Simulation summary

[rev-vdW-DF2] decomposition of surface-bound Si2H6 to surface-bound SiH3SiH2 and H on Mo(110) with 5.3 coadsorbed Cl atoms per nm², supercell area of 1.12 nm² (remark: this method missed its lab check on clean surfaces' barriers; an adsorbate has partly split; it may split as it lands): activation barrier from the adsorbed reactant = 0.05 eV
[r2SCAN+rVV10//rev-vdW-DF2] reaction Al(EtCp)(CH3)* → Al(EtCp)* + CH3* on Al/Ni-terminated NiAl(110) (remark: the same calculation in rev-vdW-DF2 missed its lab check): activation barrier from the adsorbed reactant = 0.26 eV
[RPBE//rev-vdW-DF2] the reaction Ru(CH3CH)Cp(CO)2* → RuCp(CO)2* + CH3CH* on Ru(10-11) (remark: the barrier may be far too high, as the path may not begin at the reactant's lowest pose): activation barrier from the adsorbed reactant = 0.75 eV
[RPBE//rev-vdW-DF2] the reaction OBO* → BO* + O* on Rh(211) (remark: the barrier may be too low, as DFT didn't follow the whole path): activation barrier from the adsorbed reactant = 1.58 eV
[r2SCAN+rVV10//rev-vdW-DF2] bond-breaking step that turns adsorbed CH2N into adsorbed CH2 plus nitrogen adatom on Al/Sc-terminated Al3Sc(111) (remark: the same calculation in rev-vdW-DF2 missed its lab check): activation barrier from the adsorbed reactant = 1.18 eV
[optB88-vdW//rev-vdW-DF2] the reaction CH* → C* + H* on Mo/Si-terminated tetragonal MoSi2(110) (remark: the same calculation in rev-vdW-DF2 missed its lab check): activation barrier from the adsorbed reactant = 1.67 eV
[rev-vdW-DF2] the reaction CCCCC* → CCC* + C2* on Ru/Si-terminated CsCl-type RuSi(110) (remark: this method missed its lab check; the surface itself rearranges): activation barrier from the adsorbed reactant = 1.56 eV
[optB88-vdW//rev-vdW-DF2] *IrCl3 → *IrCl2 + *Cl over Ir(111) (remark: the same calculation in rev-vdW-DF2 missed its lab check; it probably has a faster way to split): activation barrier from the adsorbed reactant = 0.36 eV, energy of the transition state relative to the gas-phase reactant = -4.21 eV
[RPBE//rev-vdW-DF2] reaction (Cp)* → cyclo[CCHCHCHCH]* + H* on Si-terminated C49-TiSi2(021) (axes a < c < b): activation barrier from the adsorbed reactant = 0.80 eV
[r2SCAN+rVV10//rev-vdW-DF2] *CHCHCHCHCHCHCCH → *CHCHCHCHCHCHCC + *H over Cu(111) (remark: the same calculation in rev-vdW-DF2 missed its lab check): activation barrier from the adsorbed reactant = 1.38 eV
[rev-vdW-DF2] surface reaction NiCl(ads) → Ni(ads) + Cl(ads) on Ni/Si-terminated NiSi(111) (remark: this method missed its lab check; the saddle has no imaginary mode on a rigid slab; the surface itself rearranges; the barrier may be too low, as DFT didn't follow the whole path): activation barrier from the adsorbed reactant = 0.71 eV
[rev-vdW-DF2] surface decomposition of CH2CCHCCH2* to CH2CCHCCH* + H* on the Al termination of RuAl(100) (remark: this method missed its lab check): activation barrier from the adsorbed reactant = 0.95 eV
[rev-vdW-DF2] reaction Al(C2H5)(dmap)* → Al(C2H5)* + dmap* on Al-terminated θ-CuAl2(001), dmap: 1-dimethylamino-2-propoxide (remark: this method missed its lab check; DFT didn't follow the whole path): activation barrier from the adsorbed reactant = 0.99 eV
[RPBE//rev-vdW-DF2] *CH3C(CH)NH2 → *CH3C(C)NH2 + *H over Co(0001): activation barrier from the adsorbed reactant = 0.54 eV